First-principles data

At the BLYP level, monoclinic La$_5$TlSe$_2$S$_2$ (space group Cm, no. 8) (remark: doubtful: it includes the strain energy of another functional's geometry) shows an energy of mixing ΔE$_{mix}$ (reference states: La$_5$TlSe$_4$ and La$_5$TlS$_4$, both in space group I4/m) of 4.619 meV per atom.